[r2SCAN on HSE06 geometries] alpha-Al2O3 (R-3c), C_O–C_O complex, charge -1, spin 1/2, about C1 symmetry, nucleus: Al with 3 O at 1.79 to 1.84 Å and 2 C at 1.93 to 1.95 Å, 1.95 Å from the atom with the most spin: quadrupole coupling eQVzz/h of ²⁷Al = -12.2 MHz, net spin on the atom (in its Voronoi cell) = 0.093 electrons
[r2SCAN on HSE06 geometries] AlN, P_Al defect, charge -1, spin 1/2, about Cs symmetry, nucleus: Al with 4 N at 1.87 to 1.90 Å, 6.63 Å from the atom with the most spin, mean of 2 alike (remark: this charge is never the stable one): quadrupole coupling eQVzz/h of ²⁷Al = 1.99 MHz, net spin on the atom (in its Voronoi cell) = 0.002 electrons